First-principles data

Crystal & Functional & Remark & Energy barrier for the surface reaction from the adsorbed initial state [eV] \\
\hline
NH$_{2}$NH* dissociation into NH$_{2}$* and NH* on Rh(100) & optB88-vdW//rev-vdW-DF2 & the same calculation in rev-vdW-DF2 missed its lab check & 0.50 \\